{"compound": "Pt", "space_group": "Fm-3m", "system": "unsupported (111) film with a thickness of 1.81 nm, made, 8 monolayers", "method": "r²SCAN on rescaled PBEsol geometries", "electronic density of states at the Fermi energy, N(EF) [states/(eV atom)]": 2.06}
{"compound": "amorphous Ga-Zn mixed oxide with a molar Ga-to-Zn ratio of 1:2", "system": "O atom (neighbours Ga at 1.86 Å (which has 4 O), Zn at 1.97 Å (4 O), Zn at 2.01 Å (4 O), Zn at 2.34 Å (4 O); 1.54 Å from the defect) at an O vacancy (charge +2; the missing O was bonded to 2 Ga and 2 Zn; nearest metals Zn at 1.6 Å, Zn at 2.1 Å, Ga at 2.4 Å, Ga at 2.9 Å and Zn at 3.1 Å)", "method": "HSE06 on r²SCAN geometries", "remark": "such values missed their lab check; a learned potential made the glass; includes a lasting rearrangement of the glass", "¹⁷O C_Q [MHz]": 4.39, "asymmetry parameter η of the electric field gradient tensor": 0.49}
{"compound": "the gas-phase dissociation BCl3(NMe3) → BCl3 + NMe3", "method": "r²SCAN-D4//ωB97X-D3(BJ)", "remark": "not checked against measurements", "ΔE_diss(0 K) [eV]": 1.23}
{"compound": "H interstitial in an amorphous In-Zn mixed oxide (In:Zn = 1:3 by moles of metal)", "system": "Zn–H–In bridge in charge state -1, Zn–H 1.67 Å, H–In 1.79 Å, min. H···O separation 2.51 Å", "method": "r²SCAN", "remark": "a learned potential made the glass; this method's wavenumbers just missed their lab check", "highest H vibrational frequency in the harmonic approximation [1/cm]": 1792, "H Bader charge [e]": -0.41}
{"compound": "bare Cu(100)", "system": "O atom (bonded to H and C, and to Cu of the surface) of intact adsorbed EtOH, coverage 0.99 per nm²", "method": "r²SCAN on r²SCAN+rVV10 geometries", "ground-state QTAIM charge of O [e]": -1.22, "O Bader charge (core-hole state, incl. hole charge) [e]": -0.83, "screening electrons gained by the adsorbate with the core hole (Bader count, which overstates charge transfer)": 0.44}
{"compound": "a-In–Ga–Zn–O with cation ratio In:Ga:Zn = 1:4:1", "system": "O atom (bonded to 1 In and 2 Ga; to 1 In and 3 Ga without the defect; 2.64 Å from the defect) at an O vacancy holding two H (charge +2; as one H on metal and a hydroxyl; the missing O was bonded to 3 Ga; nearest metals Ga at 1.8 Å, Ga at 2.4 Å, Ga at 2.8 Å, Ga at 2.9 Å and Ga at 3.1 Å)", "method": "r²SCAN", "remark": "not checked against measurements; a learned potential made the glass; without the cell's charged background, about 0.2 eV higher per unit of positive charge; with the core hole its sign may differ", "initial-state O 1s core-level binding energy shift relative to the O average in the defect-free film [eV]": 0.39, "initial-state contribution to the O 1s binding energy shift, referenced to the same atom with no defect present [eV]": -0.11}
{"compound": "AlMe3 adsorbed on dried amorphous SiO2, with strained, exposed Si and 1.4 free OH per nm²", "system": "coverage 0.69 per nm², reacted: split into AlC2H6 (on O) and CH3 (on Si), 1 Al-C bond opened", "method": "r²SCAN+rVV10", "remark": "this method missed its lab check; one small patch, and a learned potential made the glass; counts from the monomer, though the vapour can be largely dimers; the surface is metastable, as it has a lower form; other products may be lower", "reactive adsorption energy E_ads vs. gas-phase adsorbate (more negative = stronger binding) [eV]": -3.89}
{"compound": "hydroxylated α-Al2O3(0001), with 15.3 bridging OH per nm²", "system": "N atom (in C4H12NSi; bonded to H, C and Si; accepting an H bond from O) of the adsorbed product of the step O-H* + SiH2(NHtBu)2 → O-SiH2(NHtBu)* + tBuNH2, coverage 0.73 per nm²", "method": "r²SCAN on r²SCAN+rVV10 geometries", "remark": "the product may have lower forms", "ground-state QTAIM charge of N [e]": -1.57, "N Bader charge (core-hole state, incl. hole charge) [e]": -1.38, "screening electrons gained by the adsorbate with the core hole (Bader count, which overstates charge transfer)": 0.14}
{"compound": "Si-terminated bare CoSi₂(111) surface (outermost trilayer Si-Co-Si)", "system": "Al atom (in C2H5Al; bonded to C, and to 3 Si and 3 Co of the surface) of reacted AlEt3 (split into C2H5Al (on Co and Si) and 2 × C2H5 (on Si)), areal coverage of 0.91 per square nanometer", "method": "PBEsol ΔSCF on r²SCAN+rVV10 geometries", "remark": "not checked against measurements; other products may be lower", "core-level Al 2p3/2 binding-energy shift (relative to Al bonded to 3 C in gaseous AlEt3, after adding the adsorbate-free surface's work function) [eV]": -1.10}
{"compound": "bare W(110)", "system": "reaction Ta(NtBu)(NMe2)3 → Ta(NtBu)(NMe2)2* + NMe2* (Ta(NtBu)(NMe2)3 = (tert-butylimido)tris(dimethylamido)tantalum) at a full inhibitor layer of (dimethylamino)trimethylsilane (bound by SiMe3(NMe2) → SiC5H14N* + ½ H2; 2.0 per nm²), less one molecule per cell,, 1.48 nm² cell", "method": "rev-vdW-DF2//r²SCAN+rVV10", "remark": "not checked against measurements", "saddle-point energy relative to the isolated reactants [eV]": -1.07, "activation energy from the adsorbed state [eV]": 0.55, "transition-state destabilization by the inhibitor (positive if raised), inhibited minus uninhibited surface at their respective best sites [eV]": 2.65, "reaction energy before product desorption, relative to the separated reactants [eV]": -1.64}
{"compound": "DB_Si (Si2O back-bond configuration) with added H near the HfO₂/Si(001) interface", "system": "at a depth of 0.6 Å in Si, measured from interface 2 between its lower (001) face and HfO₂", "method": "r²SCAN", "remark": "one site in one model; a lower structure may be missing; the same calculation in HSE06 missed its lab check", "hydrogen binding energy at εF = ε_VBM(Si), taking interstitial H at a depth of 7.9 Å in Si as the reference (positive when binding is favourable) [eV]": 2.32, "binding energy EB (reference: H interstitial 7.9 Å into the Si, EF = (EC + EV)/2 in Si, positive means bound) [eV]": 2.70, "BE vs. interstitial H at depth 7.9 Å in Si (EF at Si CB edge, positive = bound) [eV]": 2.70}
{"compound": "electron-attachment-induced SiH₃ loss from gas-phase Co(SiH₃)(CO)₂ giving Co(CO)₂⁻", "method": "PBE0-D3(BJ)//ωB97X-D3(BJ)", "remark": "not checked against measurements; a ground state's spin is unsure", "0 K thermochemical limit for the reaction [eV]": 1.04}
{"compound": "O2 adsorbed on TiN(111), with a full layer of O in the places of the next N", "system": "coverage 1.08 per nm², reacted: split into 2 × O (on Ti), 1 O-O bond opened", "method": "r²SCAN+rVV10", "remark": "not checked against measurements; an idealized termination; other products may be lower", "reactive adsorption energy E_ads vs. gas-phase adsorbate (more negative = stronger binding) [eV]": -4.49}
{"compound": "one Pd atom on free-standing pristine monolayer 1H-MoS2, at 6% biaxial tension", "system": "where it lands, in a periodic sheet of 81 atoms", "method": "r²SCAN+rVV10", "E_HOMO vs. vacuum level on the side with the atom [eV]": -5.59, "lowest unoccupied eigenvalue aligned to the electrostatic vacuum potential on the atom's side [eV]": -5.10}
{"compound": "gas-phase reaction [PbI2]2 → 2 PbI2", "method": "r²SCAN-D4//PBE0-D3(BJ)", "remark": "not checked against measurements", "dissociation enthalpy (T = 298 K) [kJ mol⁻¹]": 108.3}
{"compound": "amorphous Si₃N₄ surface with 4.3 NH₂ nm⁻² and 4.3 NH nm⁻²", "system": "reaction [C4H7O2]* + HfCl4 → Cl* + [C4H7O2]HfCl3 at a full inhibitor layer of butanoic acid (bound by nPrCOOH + NH2* → C4H7O2* + NH3; 4.3 per nm²), 1.16 nm² surface unit cell", "method": "optB88-vdW//r²SCAN+rVV10", "remark": "not checked against measurements; a higher saddle may lie on the way; an unconfirmed saddle; its edge-sharing tetrahedra may be unusually reactive; one patch of a glass that a learned potential made; the slab has a lower form", "saddle-point energy relative to the isolated reactants [eV]": 1.71, "activation energy from the adsorbed state [eV]": 2.87}
{"compound": "the aqueous cleavage of the Si-H bond of Si(SiH3)3-H (a cluster model of silicon) by HF with acetic acid", "system": "3 further explicit waters, etchant at 1 mol/L, its parts already together, direct path with no adduct", "method": "LC-ωPBE-D3(BJ)/SMD//B3LYP-D4", "remark": "this method missed its lab check", "overall free-energy barrier ΔG‡ (25 °C, largest climb from the reactants or any earlier minimum) [kJ mol⁻¹]": 91.9, "log10(k_Eyring/s⁻¹) per bond at 25 °C with 1 mol/L pre-associated etchant": -3.3}
{"compound": "Rh4 cluster on Ti(0001)", "system": "most stable cluster geometry obtained, surface reaction not included", "method": "RPBE", "remark": "the same calculation in r2SCAN+rVV10 missed its lab check; the slab's magnetism may be an artefact", "−E_form per atom of the adsorbed cluster, relative to isolated adatoms (positive = stable) [eV]": -0.03, "detachment energy of one atom to an isolated adatom [eV]": 0.00, "per-atom energy with the bulk metal as zero [eV]": -1.14, "per-atom atomization energy of the supported cluster, to free atoms and the bare surface [eV]": 6.13, "E_frag (2 + 2 atoms, fragments adsorbed) [eV]": -0.04}
{"compound": "Cl-covered Nb(110) (0.8 Cl atoms per nm² on the terrace)", "system": "etch step *NbCl + *Cl → NbCl2(g) (the Nb is an adatom, and takes Cl from the terrace), surface unit cell of 1.23 nm²", "method": "rev-vdW-DF2//r²SCAN+rVV10", "remark": "not checked against measurements; its electronic state is in doubt", "reaction energy excluding product desorption [eV]": 0.06}
{"compound": "SiO₂/Si₃N₄", "system": "N atom (bonded to 4 Si at 1.79 to 1.83 Å; 1.8 Å from the defect's centre; 5.6 Å into the amorphous Si3N4 from the interface) at a Si dangling bond (backed by three N) (charge +1; 6.4 Å into the amorphous Si3N4 from the interface) in a stack", "method": "r²SCAN ΔSCF on HSE06 geometries", "remark": "atoms' shifts narrowly missed their lab check; one small model of the interface", "ΔBE(N 1s) vs. the interior mean of defect-free amorphous Si₃N₄ [eV]": 1.96}
{"compound": "Zn-doped wurtzite BeO with Zn on 4.17% of cation sites", "system": "σ = 0, single SQS configuration, Be₄₆Zn₂O₄₈", "method": "LDA", "remark": "not checked against measurements", "c-axis longitudinal speed of sound under open-circuit conditions [km s⁻¹]": 12.10}
{"compound": "In₃AlAs₄", "space_group": "P-43m", "system": "Co on the Al site (CoAl), alloy with an ordered atomic arrangement", "method": "r²SCAN+rVV10 with HSE06 band edges", "remark": "this method missed its lab check", "highest thermodynamically stable charge state [e]": 0.00, "minimum stable charge state [e]": -1}
{"compound": "peroxide O-O dimer (self-trapped holes, defect charge +2) in amorphous In-Ga-O (2:1 In:Ga)", "system": "within a few Å of an O site at EV, initially d(O–Ga) = 1.94 Å and d(O–In) = 2.14, 2.14 Å", "method": "r²SCAN", "remark": "a learned potential made the glass; not checked against measurements, and a related check on crystals missed; one site in one model", "transition level (2+/0) below Ec [eV]": 1.08, "transition level (2+/0) above Ev [eV]": 0.36}
{"compound": "amorphous In-Ga-Zn oxide (In:Ga:Zn = 2:2:1)", "system": "Ga atom (neighbours O at 1.84, 1.85, 1.86 and 1.89 Å; nearest metal Ga at 2.97 Å; 2.32 Å from the defect) at interstitial H (charge +1; as a hydroxyl; nearest metals Ga at 2.3 Å, Zn at 2.6 Å, Ga at 2.9 Å, In at 3.1 Å and Ga at 3.2 Å)", "method": "HSE06 on r²SCAN geometries", "remark": "such values missed their lab check; a learned potential made the glass; includes a lasting rearrangement of the glass", "quadrupole interaction constant C_Q of the ⁷¹Ga nucleus [MHz]": 15.2, "asymmetry parameter η of the electric field gradient tensor": 0.13}